According to PBEsol on HSE06+D3(BJ) geometries, an O vacancy with added F (charge +1; 1.0 Å into the amorphous HfO2 from the interface; nearest its centre are F at 0.0 Å, Hf at 2.1 Å and Hf at 2.2 Å) in a stack of amorphous HfO2 on monolayer MoS2 (remark: atoms' shifts narrowly missed their lab check; one small model of the interface) has a defect-induced initial-state O 1s core-level shift for one atom 3.0 Å from the defect center of 0.24 eV, a defect-induced initial-state O 1s core-level shift for one atom 3.1 Å from the defect center of 0.23 eV, a defect-induced initial-state Hf 4f core-level shift for one atom 3.2 Å from the defect center of 0.18 eV, a defect-induced initial-state S 2p binding-energy shift averaged over 2 atoms 3.3 Å from the defect center of 0.11 eV, a defect-induced initial-state O 1s binding-energy shift averaged over 2 atoms 3.4 Å from the defect center of 0.21 eV and a defect-induced O 1s BE shift without final-state effects (one atom 3.8 Å from the defect center, lower signed value of the 2 site types there) of 0.29 eV.

According to r²SCAN, Cr_Al in AuAl2 (gold dialuminide) (space group Fm-3m) has a q_Bader(Cr) of 0.84 e, a μ(Cr) of 3.70 Bohr magnetons, a relaxation volume of 2.8 Å³, a minimum Cr-Au distance of 2.66 Å and a minimum Cr-Al distance of 2.99 Å.

At the binary-encounter-Bethe (BEB) theory on G0W0 levels//ωB97X-D3(BJ) level, gaseous WFCl4 (name: tetrachlorofluorotungsten) (remark: not checked against measurements) shows a peak electron-impact total ionization cross section (TICS) of 19.1 Å² and a position of the maximum in the electron ionisation cross-section of 73 eV.

According to r²SCAN, one additional F atom incorporated in an amorphous WN matrix (in one cell, at the highest saddle of the easiest endless path, with nearby atoms W 1.99, W 2.13, W 2.14, N 2.26, N 2.27 Å away, without zero-point energy) (remark: not checked against measurements; a cell of the glass isn't fully settled; the settled glass's own saddles weren't calculated, which makes the barrier unsure; a most stable site has a host atom moved to another place, and a lower one may have been missed; for H in metallic glasses such barriers are mostly above the measured ones; a learned potential made the glass) has an Ea for diffusion of 2.86 eV.

According to harmonic transition-state theory on r2SCAN+rVV10//rev-vdW-DF2, the TaBr* to Ta* + Br* step over Al-terminated Al3Ta(110) pre-covered by C at 9.3 per nm² (1.4 nm² cell) (remark: the same calculation in rev-vdW-DF2 missed its lab check on clean surfaces' barriers; the surface itself rearranges; an adsorbed state may be short-lived; the layer has a lower arrangement that the search missed; the search may have missed a lower arrangement of the layer; may include a further rebuilding of the surface) has a log10(k1/s⁻¹), forward step, T = 200 °C of -3.9, a log10(k1/s⁻¹), forward step, T = 300 °C of -1.1 and a log10(k1/s⁻¹), forward step, T = 400 °C of 0.9.

At the PW6B95-D3(BJ)//ωB97X-D3(BJ) level, the gas-phase proton-transfer ligand exchange between CuI and (CH3)3CNH2 forming Cu((CH3)3CNH) + HI (remark: the same calculation in ωB97M-V missed its lab check on transition metals' reaction enthalpies) shows a ΔrH(298 K) of 181.2 kJ mol⁻¹.

At the GGA-PBEsol level, Re4 cluster on Cu(111) (unreacted with the surface) (remark: the same calculation in r2SCAN+rVV10 missed its lab check) shows an energy of the heaped or upright form relative to the flat-lying form of 1.67 eV.

According to LAK on r2SCAN geometries, a Zn atom (bonded to 4 O; 2.49 Å from the defect) at interstitial H (charge -1; as a hydroxyl; nearest metals Zn at 2.5 Å, Zn at 2.6 Å, In at 2.8 Å, Ga at 2.9 Å and Zn at 3.1 Å) in low-density amorphous InGaZnO4 (5.24 g/cm³) (remark: such values missed their lab check; a learned potential made the glass; the structure isn't a minimum in HSE06; metals trap two of the electrons, and in HSE06 such forms are almost never as stable as charge +1) has a ⁶⁷Zn quadrupolar coupling constant C_Q of -23.5 MHz.